Compound; Space group; Case; Method; Remark; Result
α-cristobalite SiO2(101) with a single-silanol density of 4.9 nm⁻²; -; band of the Si-O stretch of OH bonded to Si (one mode per cell) at the reacting site after the step O-SiMe3* + InMe3 → O-InMe2* + SiMe4 (earlier: SiMe3(NMe2) binds at O-H and loses NMe2 as HNMe2), 1.6 nm² cell; rev-vdW-DF2; "such values missed their lab check in r2SCAN+rVV10; the product may have lower forms"; ω_harm 896 cm-1
β-Si3N4(0001) with surface densities of 6.0 nm⁻² for NH2 and 6.0 nm⁻² for NH; -; band of the scissor of NH2 bonded to Hf and Si (3 modes per cell) at the reacting site before the step N-H* + N-HfCl3* → (N)2HfCl2* + HCl (earlier: HfCl4 binds at N-H and loses Cl as HCl), 1.5 nm² cell; PBEsol; such values missed their lab check in r2SCAN+rVV10; intensity-weighted harmonic frequency ΣI_iω_i/ΣI_i 1491 cm-1
(2×2)-O/Ru(0001), 0.25 ML in hcp hollow sites; -; "band of the C-C stretch of CH bonded to two C and two Ru (mixed with the bend of CH bonded to two C and two Ru; C-C stretch of CH bonded to two C and Ru; one mode per cell) at the reacting site after the step RuCp2 → C10H9Ru* + H* (RuCp2 dissociates at a C-H bond of a ring), 1.0 nm² cell"; r2SCAN+rVV10; "such values missed their lab check in r2SCAN+rVV10; the product may have lower forms"; ω_harm 975 cm-1
wurtzite GaN; P63mc; B on Ga's site next to Fe on Ga's site, charge 0, C1 symmetry, local vibrational mode: the 2nd highest of 7; HSE06 at r2SCAN's lattice; may lie within the host's longitudinal optical band; harmonic vibrational wavenumber 772 cm-1